We ran DFT-PBEsol on Be2Si2P3As in #5 and found that its directional harmonic mean hole mass ⟨1/m_h*⟩⁻¹ is 0.284 m_0, its Voigt–Reuss–Hill shear modulus is 67.26 GPa, its polycrystalline Young's modulus (Hill) is 162.9 GPa, its ν (Hill average) is 0.211 and its speed of sound (longitudinal, polycrystalline) is 7.893 km s⁻¹.
When SrNiAuZn2 in #63 is calculated with PBEsol+DMFT, the largest lasting magnetic moment of any d shell in the paramagnetic regime is 0.051 μB, the instantaneous d-shell moment (maximum over sites) is 0.871 μB and the ratio of the quasiparticle effective mass to the band mass is 1.119.
When YTlSSe in #187 (-3.6% [0001] uniaxial strain) is calculated with LC-ωPBE (remark: without LO-TO splitting), the highest phonon wavenumber at q = 0 (without LO–TO splitting) is 306 cm^-1.
We ran DFT-PBEsol on AuAsO2 in P21/m and found that its mean Au–neighbor distance (2 nearest neighbors) is 2.052 Å.
We ran SCAN+rVV10 on MgLa3O in #221 and found that its cell volume per atom is 26.4 Å³ per atom.
We ran MACE-MPA-0 (machine-learned potential) on La2Rh3Pt in R-3m and found that its min. optical phonon freq. at Γ (imag. as negative) is 68.80 cm^-1.
We ran r²SCAN+D3(BJ) on 2H-TaSe2 in P63/mmc (-0.8% uniaxial strain along [1-100]) and found that its min. optical phonon freq. at Γ (imag. as negative) is 17.23 cm^-1.
We ran DFT (r2SCAN) on Ca2Zn4S2TeSe3 in #5 and found that its directional harmonic mean hole mass ⟨1/m_h*⟩⁻¹ is 1.024 m_0.
When Re3Si4 in #139 is calculated with DFT-PBEsol, the cell volume per atom is 13.0 Å³ per atom.
When SnGeSi in #12 is calculated with DFT-PBEsol, the min. optical phonon freq. at Γ (imag. as negative) is 52.53 cm^-1.
When SrCa2S3 in P-3m1 is calculated with GAM, the electron effective mass m* is 0.47 m_0.
We ran LDA (VWN) on La2NiSi in #160 and found that its mean density of states in a window of roughly ±0.2 eV centred on E_F is 0.806 states/eV per atom and its average Fermi velocity is 2.723 10⁵ m/s.